DFT results

crystal & case & functional & remark & log10 of the uptake rate ratio of Mo(110) to Si$_3$N$_4$ at 150 °C & log10 of the uptake rate ratio of Mo(110) to Si$_3$N$_4$ at 250 °C & log10 of the uptake rate ratio of Mo(110) to Si$_3$N$_4$ at 350 °C \\
\hline
adsorbate-free Mo(110) against non-crystalline Si$_3$N$_4$ with 4.3 NH$_2$ and 4.3 NH per square nanometre & initial uptake of bis(tert-butylimido)bis(dimethylamido)molybdenum after the inhibitor ethanol (100 Pa; a layer with a one-molecule gap in each cell wherever it stays), p$_{precursor}$ = 10 Pa & transition-state theory on optB88-vdW//r²SCAN+rVV10 (no better than guessing on published processes) & r2SCAN+rVV10 missed its lab check on sticking probabilities; first steps on ideal surfaces, not a film's selectivity; one patch of a glass that a learned potential made; the slab has a lower form; this approach missed its lab check on selectivity; uptake on Mo(110) is rough; uptake on Si3N4 is rough & -25.5 & -21.1 & -18.3 \\